Simulation summary

rock-salt PbTe, Te_{Pb}× defect, in the tellurium-rich limit, using a cell of 32 atoms by DFT-PBE (remark: doubtful: it includes the strain energy of another functional's geometry) → formation energy 0.88 eV
Sc3GaN4 [P4/mmm], neutral Ga-on-Sc antisite (site 2 of 2), 32-atom cell, from the pure elements by DFT-PBEsol → formation energy 4.29 eV
Pb₂HfTiO₆ [I4mm], V_{O}× defect (next to 1 Hf), vs. pure elements, 30 atoms/cell by DFT-PBE → formation energy 4.85 eV
TaSiC2 [P63mc], neutral Si interstitial, 32-atom cell, from the pure elements by DFT-PBEsol → formation energy 1.58 eV
NaMgAs [P4/nmm], V_{Mg}× defect, vs. pure elements, 48 atoms/cell by MACE-MPA-0 (machine-learned potential) → formation energy 1.76 eV
rock-salt ScN [Fm-3m], neutral H interstitial, 32-atom cell, Sc-rich by DFT-PBE → formation energy 0.95 eV
Ca₂Ge [Fm3̄m], V_{Ge}× defect, in the germanium-rich limit, using a cell of 48 atoms by PET-OMat-S (machine-learned potential) → formation energy 2.60 eV
Na₅ReO₆ [C2/m], V_{Na}× defect (site 3 of 3), vs. pure elements, 36 atoms/cell by SevenNet-0 (machine-learned potential) → formation energy 2.40 eV
fcc Cu, Cuᵢ× defect, vs. pure elements, 27 atoms/cell by DFT-PBEsol → formation energy 5.03 eV
ScAlO₃ [R3c], V_{Al}× defect, vs. pure elements, 40 atoms/cell by DFT-PBE → formation energy 11.64 eV
InCu3O2 [R-3m], neutral In vacancy, 24-atom cell, from the pure elements by MACE-MPA-0 (machine-learned potential) → formation energy 0.38 eV
GaAlAsSb [P3m1], Sbᵢ× defect, -2% biaxial epitaxial strain on (0001) (ordered-phase indexing), 36-atom simulation cell, elemental phases as reference by DFT-PBEsol (remark: doubtful: it includes the strain energy of another functional's geometry) → formation energy 3.04 eV
Hf₅Al₂C₃ [R3̄m], V_{Al}× defect, vs. pure elements, 30 atoms/cell by DFT-PBE (remark: doubtful) → formation energy 2.93 eV
SiGe2 [P3m1], neutral Ge vacancy (site 2 of 8), 36-atom cell, Ge-rich by DFT-PBEsol (remark: doubtful) → formation energy 3.13 eV
SeS [C2], neutral S-on-Se antisite (site 1 of 2), 24-atom cell, S-rich by PBEsol+D3 (remark: doubtful: it relaxed to a cell whose proportions differ from the given one's by over 8%) → formation energy -0.45 eV
MgZn₅S₃Se₃ [P3m1], V_{Zn}× defect (site 4 of 5), vs. pure elements, 36 atoms/cell by PET-OMat-S+D3(BJ) (machine-learned potential) → formation energy 3.14 eV
ScInN2 [R-3m], neutral Sc-on-In antisite, 32-atom cell, from the pure elements by DFT-r2SCAN → formation energy -4.33 eV
ordered InP₀.₂₅As₀.₇₅ [Cmm2], Inᵢ× defect, vs. pure elements, 32 atoms/cell by PET-OMAD-S (machine-learned potential) → formation energy 2.17 eV
ordered Hf₀.₇₅Zr₀.₂₅O₂ [I4̄2m], V_{O}× defect (next to 2 Hf), vs. pure elements, 24 atoms/cell by MACE-MPA-0 (machine-learned potential) → formation energy 5.80 eV
Cd₂ZnTe₃ [P3m1], V_{Te}× defect (site 4 of 6), vs. pure elements, 36 atoms/cell by DFT-PBE → formation energy 2.44 eV
GaAl₂Sb₃ [Cm], V_{Al}× defect (site 1 of 3), vs. pure elements, 36 atoms/cell by DFT-PBEsol (remark: doubtful) → formation energy 2.22 eV
ordered Ga₀.₇₅Al₀.₂₅N [P3m1], Liᵢ× defect, in-plane strain: +3% biaxial, plane: (0001), cell size: 32 atoms, μi = μi(pure element) by DFT-PBEsol → formation energy 2.29 eV
Hf₄CN₃ [R3̄m], V_{N}× defect (site 1 of 2), vs. pure elements, 32 atoms/cell by DFT-PBEsol → formation energy 3.55 eV
RuO₂ [P4₂/mnm], V_{O}× defect, in the oxygen-rich limit, using a cell of 24 atoms by DFT-PBEsol → formation energy 3.91 eV
PtSSe [P3̄m1], Ptᵢ× defect, vs. pure elements, 24 atoms/cell by PET-OMAD-S (machine-learned potential) (remark: doubtful: it includes the strain energy of another functional's geometry) → formation energy 1.87 eV
Al₃InPAs₃ [Amm2], As_{In}× defect, vs. pure elements, 32 atoms/cell by SevenNet-l3i5 (machine-learned potential) → formation energy 1.14 eV
Te₁₁Se [P1], Oᵢ× defect, in the tellurium-rich limit, using a cell of 36 atoms by PBE+D3(BJ) (remark: doubtful: it includes the strain energy of another functional's geometry) → formation energy -0.46 eV
ordered Ga₀.₅Al₁.₅O₃ [R3], V_{O}× defect (site 2 of 2), vs. pure elements, 40 atoms/cell by PBE+D3 (remark: doubtful: it includes the strain energy of another functional's geometry) → formation energy 6.62 eV
ZrTi2Ga4 [I4/mmm], neutral Ga vacancy, 28-atom cell, from the pure elements by DFT-PBEsol → formation energy 2.67 eV
ordered Sn₀.₃Ge₀.₄Si₀.₃ [P1], V_{Ge}× defect (next to 2 Ge, 1 Si and 1 Sn), vs. pure elements, 30 atoms/cell by DFT-r2SCAN (remark: doubtful: a label or description may not fit the structure that was computed) → formation energy 2.03 eV
Pb₃Sn₃S₃Te₂Se [Cm], S_{Pb}× defect (site 2 of 2), vs. pure elements, 36 atoms/cell by PET-OMAD-S (machine-learned potential) → formation energy 1.82 eV
TaNbN [P3m1], neutral Nb-on-Ta antisite, 27-atom cell, from the pure elements by DFT-PBEsol → formation energy -0.04 eV